Calculated properties

At the DFT-PBE level, a (110) slab of Heusler InMnNi₂ (6.4 Å thick film) shows a net magnetization of 1.1 μB per atom.

At the DFT-PBE level, the potassium iron arsenide KFe₂As₂ [I4/mmm] shows a net magnetization of 0.3 μB per atom.